Au₂Pt₃Ti (space group Cmmm) | BEEF-vdW | E_f: -0.42 eV per atom
MgN₄Sc₂Si (space group I4̄2m) | RPA@r2SCAN | E_f: -1.40 eV per atom